DFT results

monoclinic Sn2Hf5S12 (No. 12) / r2SCAN+rVV10 / mass density 5.64 g/cm^3 / energy relative to competing phases 20 meV per atom / E_coh 5.59 eV per atom